First-principles data

According to r2SCAN molecular dynamics, a recoiling O atom in HfO2 (monoclinic baddeleyite structure, axes a < b < c, β = 99°, bonded to 3 Hf, 192-atom cell at 0 K, kicked along [0.56 1 0.7], 55° from pointing at a bonded neighbour, on a line that passes 0.8 Å from the O atom 2.7 Å ahead) has a greatest distance of the primary recoil atom from its original site for an initial kinetic energy of 32.6 eV of 3.97 Å and a greatest distance of the primary recoil atom from its original site for an initial kinetic energy of 35.7 eV of 6.95 Å. According to r2SCAN molecular dynamics, a recoiling S atom in WS2 (2H polytype, bonded to 3 W, 168-atom cell at 0 K, at r2SCAN+rVV10's lattice, kicked about 3° off [11-20], 47° from pointing at a bonded neighbour, on a line that passes 0.2 Å from the S atom 3.2 Å ahead) has a greatest distance of the primary recoil atom from its original site for an initial kinetic energy of 22.6 eV of 3.57 Å and a greatest distance of the primary recoil atom from its original site for an initial kinetic energy of 24.8 eV of 3.67 Å.